We ran DFT (r2SCAN) on Sr3Ni2Ga3 in Cmcm and found that its plasma frequency ω_p is 2.98 eV, its rms band velocity at the Fermi level is 4.04 ×10⁵ m/s, its ρ_0 × λ is 23.7 ×10⁻¹⁶ Ω m², its plasma frequency along the direction where it is lowest is 1.56 eV, its largest intraband plasma frequency is 4.45 eV and its ρλ product along the best axis is 10.7 ×10⁻¹⁶ Ω m².
We ran DFT (r2SCAN) on BaTaO3 in Pm-3m and found that its plasma frequency ω_p is 4.89 eV, its rms band velocity at the Fermi level is 7.36 ×10⁵ m/s and its ρ_0 × λ is 15.1 ×10⁻¹⁶ Ω m².
When La3Pt8Bi in R3m is calculated with DFT (r2SCAN), the plasma frequency ω_p is 1.98 eV, the rms band velocity at the Fermi level is 2.55 ×10⁵ m/s, the ρ_0 × λ is 35.2 ×10⁻¹⁶ Ω m², the plasma frequency along the direction where it is lowest is 1.89 eV, the largest intraband plasma frequency is 2.02 eV and the ρλ product along the best axis is 34.4 ×10⁻¹⁶ Ω m².
When Ca2ScInO in P4/mmm is calculated with DFT (r2SCAN), the plasma frequency ω_p is 0.93 eV, the rms band velocity at the Fermi level is 2.41 ×10⁵ m/s, the ρ_0 × λ is 150 ×10⁻¹⁶ Ω m², the plasma frequency along the direction where it is lowest is 0.81 eV, the largest intraband plasma frequency is 0.99 eV and the ρλ product along the best axis is 136 ×10⁻¹⁶ Ω m².
When Zr5NiAs3 in P63/mcm is calculated with DFT (r2SCAN), the plasma frequency ω_p is 3.34 eV, the rms band velocity at the Fermi level is 3.38 ×10⁵ m/s, the ρ_0 × λ is 16.4 ×10⁻¹⁶ Ω m², the plasma frequency along the direction where it is lowest is 2.18 eV, the largest intraband plasma frequency is 4.90 eV and the ρλ product along the best axis is 7.97 ×10⁻¹⁶ Ω m².
When Ag5Pb2O6 in P-31m is calculated with DFT (r2SCAN), the plasma frequency ω_p is 2.43 eV, the rms band velocity at the Fermi level is 6.01 ×10⁵ m/s, the ρ_0 × λ is 49.7 ×10⁻¹⁶ Ω m², the plasma frequency along the direction where it is lowest is 1.96 eV, the largest intraband plasma frequency is 2.64 eV and the ρλ product along the best axis is 42.1 ×10⁻¹⁶ Ω m².
When Li4AlTcO6 in C2 is calculated with DFT (r2SCAN), the plasma frequency ω_p is 0.22 eV, the rms band velocity at the Fermi level is 0.79 ×10⁵ m/s, the ρ_0 × λ is 801 ×10⁻¹⁶ Ω m², the plasma frequency along the direction where it is lowest is 0.19 eV, the largest intraband plasma frequency is 0.27 eV and the ρλ product along the best axis is 581 ×10⁻¹⁶ Ω m².
When Mg3Rh2Pd in P4/mmm is calculated with DFT (r2SCAN), the plasma frequency ω_p is 5.72 eV, the rms band velocity at the Fermi level is 7.28 ×10⁵ m/s, the ρ_0 × λ is 11.4 ×10⁻¹⁶ Ω m², the plasma frequency along the direction where it is lowest is 5.36 eV, the largest intraband plasma frequency is 5.90 eV and the ρλ product along the best axis is 10.4 ×10⁻¹⁶ Ω m².
When AgZn6Ga in Amm2 is calculated with DFT (r2SCAN), the plasma frequency ω_p is 8.42 eV, the rms band velocity at the Fermi level is 12.4 ×10⁵ m/s, the ρ_0 × λ is 8.99 ×10⁻¹⁶ Ω m², the plasma frequency along the direction where it is lowest is 8.22 eV, the largest intraband plasma frequency is 8.68 eV and the ρλ product along the best axis is 8.63 ×10⁻¹⁶ Ω m².
We ran DFT (r2SCAN) on ScMg2Zr4 in Cmmm and found that its plasma frequency ω_p is 3.03 eV, its rms band velocity at the Fermi level is 3.29 ×10⁵ m/s, its ρ_0 × λ is 19.3 ×10⁻¹⁶ Ω m², its plasma frequency along the direction where it is lowest is 2.19 eV, its largest intraband plasma frequency is 3.43 eV and its ρλ product along the best axis is 14.9 ×10⁻¹⁶ Ω m².
When ZrIn5 in P4/mmm is calculated with DFT (r2SCAN), the plasma frequency ω_p is 5.39 eV, the rms band velocity at the Fermi level is 7.58 ×10⁵ m/s, the ρ_0 × λ is 13.5 ×10⁻¹⁶ Ω m², the plasma frequency along the direction where it is lowest is 4.81 eV, the largest intraband plasma frequency is 5.66 eV and the ρλ product along the best axis is 12.5 ×10⁻¹⁶ Ω m².
When Mn6Co5Ir in Immm is calculated with DFT (r2SCAN), the plasma frequency ω_p is 3.72 eV, the rms band velocity at the Fermi level is 3.00 ×10⁵ m/s, the ρ_0 × λ is 11.9 ×10⁻¹⁶ Ω m², the plasma frequency along the direction where it is lowest is 3.62 eV, the largest intraband plasma frequency is 3.83 eV and the ρλ product along the best axis is 11.4 ×10⁻¹⁶ Ω m².
When MgPdTe in F-43m is calculated with DFT (r2SCAN), the plasma frequency ω_p is 0.60 eV, the rms band velocity at the Fermi level is 3.15 ×10⁵ m/s and the ρ_0 × λ is 462 ×10⁻¹⁶ Ω m².
When Ir5CuGa6 in P2/m is calculated with DFT (r2SCAN), the plasma frequency ω_p is 4.73 eV, the rms band velocity at the Fermi level is 6.93 ×10⁵ m/s, the ρ_0 × λ is 16.3 ×10⁻¹⁶ Ω m², the plasma frequency along the direction where it is lowest is 3.65 eV, the largest intraband plasma frequency is 6.20 eV and the ρλ product along the best axis is 10.1 ×10⁻¹⁶ Ω m².
We ran DFT (r2SCAN) on ScMnRh2 in P4/mmm and found that its plasma frequency ω_p is 4.93 eV, its rms band velocity at the Fermi level is 6.35 ×10⁵ m/s, its ρ_0 × λ is 13.5 ×10⁻¹⁶ Ω m², its plasma frequency along the direction where it is lowest is 4.85 eV, its largest intraband plasma frequency is 4.97 eV and its ρλ product along the best axis is 13.1 ×10⁻¹⁶ Ω m².
When Ti3RhPdIn3 in P-6 is calculated with DFT (r2SCAN), the plasma frequency ω_p is 3.02 eV, the rms band velocity at the Fermi level is 2.92 ×10⁵ m/s, the ρ_0 × λ is 17.8 ×10⁻¹⁶ Ω m², the plasma frequency along the direction where it is lowest is 2.21 eV, the largest intraband plasma frequency is 4.19 eV and the ρλ product along the best axis is 11.3 ×10⁻¹⁶ Ω m².